DFT results

ZnGaAl2SiN5 in P21, (10-2) surface plane
functional: r²SCAN
surface energy σ: 2.07 J/m²

Zr2MoSi2 in P4/mbm, (221) surface plane
functional: r²SCAN
surface energy σ: 2.29 J/m²

Sc2WAl3 in R-3m, (11-20) surface plane
functional: r²SCAN
surface energy σ: 1.82 J/m²

Zr2BS MAX phase, (10-12) surface plane
functional: r²SCAN
surface energy σ: 1.94 J/m²

Zr3Sb in P42/n, (100) surface plane
functional: r²SCAN
surface energy σ: 1.57 J/m²

Ba2CeO4 in Pbam, (111) surface plane
functional: r²SCAN
surface energy σ: 0.66 J/m²

NaSrSbO4 in P21/c, (100) surface plane
functional: r²SCAN
surface energy σ: 0.86 J/m²

BaMg2Si2 in I4/mmm, (116) surface plane
functional: r²SCAN
surface energy σ: 0.79 J/m²

CsRbCuAs in Pmn21, (201) surface plane
functional: r²SCAN
remark: may be polar
surface energy σ: 0.28 J/m²

SrPtSn in P-62m, (11-21) surface plane
functional: GGA-PBEsol
surface energy σ: 0.80 J/m²

PbZn16Hf15O48 in R3, (11-20) surface
functional: r²SCAN
surface energy σ: 1.61 J/m²

Co2NbGa in Fm-3m, (111) surface
functional: r²SCAN
surface energy σ: 2.74 J/m²

Li8Th3ZrTe12 in P2, (001) surface plane
functional: r²SCAN
surface energy σ: 0.18 J/m²

ZnReSiO2N2 in P-4m2, (110) surface
functional: r²SCAN
surface energy σ: 1.41 J/m²

LaSF in P63/mmc, (10-11) surface
functional: r²SCAN
surface energy σ: 0.67 J/m²

Sc7As3S6 in P-31m, (2-1-11) surface plane
functional: r²SCAN
surface energy σ: 0.78 J/m²